When Be3CaO8 (R-3) is calculated with LDA, the hole effective mass (harmonic mean over directions) is 1.412 m0.
We ran PBE on GaScCu2O4 (P-31m) and found that its hole effective mass (harmonic mean over directions) is 2.332 m0 and its configurational energy (P-3m1 ordering taken as zero) is 6.104 meV atom⁻¹.
We ran LAK on PbHfSr2O6 (Fm-3m) and found that its hole effective mass (harmonic mean over directions) is 1.300 m0.
We ran r2SCAN on SnScSe2I (I-4m2) and found that its hole effective mass (harmonic mean over directions) is 0.287 m0.
When ordered PbZr0.5Ti0.5O3 (P4/mmm) (under 3 GPa pressure) is calculated with PBE, the hole effective mass (harmonic mean over directions) is 0.453 m0.
We ran optB88-vdW on a sheet of HfZrS4 (+3% uniaxial strain in its plane, at right angles to a shortest lattice vector, other dimensions held) and found that its hole effective mass (harmonic mean over directions) is 0.259 m0, its E_strain is 8.668 meV atom⁻¹ and its in-plane uniaxial stress (+ tensile, − compressive) is 2.360 N/m.
We ran LDA on SnSi2GeO8 (P-1) and found that its hole effective mass (harmonic mean over directions) is 1.337 m0.
When trigonal tellurium (P3121) is calculated with r2SCAN+D3(BJ) (remark: doubtful: the gap is so narrow that the bands may be inverted), the hole effective mass (harmonic mean over directions) is 0.120 m0. Experimentally, it has a hole mass of 0.19 m_e.
We ran LDA on AlBP2 (P3m1) (+2% biaxial strain in the (0001) plane) and found that its hole effective mass (harmonic mean over directions) is 0.416 m0.
When GeSiP2O (Cc) is calculated with PBEsol, the hole effective mass (harmonic mean over directions) is 0.654 m0.
We ran PBEsol on ordered AlAs0.75Sb0.25 (Cm) and found that its hole effective mass (harmonic mean over directions) is 0.254 m0, its Hill-averaged shear modulus G_H is 34.87 GPa, its Young's modulus (Voigt–Reuss–Hill average) is 89.00 GPa, its ν (Hill average) is 0.276 and its H_V (empirical estimate) is 5.265 GPa.
When ZrGeSi2O8 (P2/m) is calculated with PBEsol, the hole effective mass (harmonic mean over directions) is 1.520 m0.